Computed values

compound; space group; case; functional; remark; result
alpha-quartz SiO2; P3221; P on Si's site next to P on Si's site, charge +1, spin 1/2, about C1 symmetry, nucleus: O with 2 P at 1.50 to 1.93 Å, 1.93 Å from the atom with the most spin; HSE; this charge is never the stable one; "isotropic ¹⁷O hyperfine coupling a -207 MHz; axial ¹⁷O hyperfine coupling b (A∥ = a + 2b) -24.5 MHz; quadrupole coupling eQVzz/h of ¹⁷O -6.66 MHz; field-gradient asymmetry η 0.47; net spin on the atom (in its Voronoi cell) 0.167 electrons; net s spin on the atom (in its PAW sphere) 0.023 electrons"
low-density a-InGaZnO4 (ρ = 5.53 g/cm³); -; "O atom (bonded to 1 In and 2 Ga; 3.68 Å from the defect) at interstitial H (charge -1; as a hydroxyl; nearest metals Zn at 2.5 Å, Ga at 2.6 Å, In at 2.7 Å, Zn at 2.8 Å and Ga at 3.0 Å)"; r²SCAN; "such values missed their lab check; a learned potential made the glass; the structure isn't a minimum in HSE06; metals trap two of the electrons, and in HSE06 such forms are almost never as stable as charge +1; includes a lasting rearrangement of the glass"; "quadrupole coupling C_Q of ¹⁷O 5.08 MHz; field-gradient asymmetry η 0.54"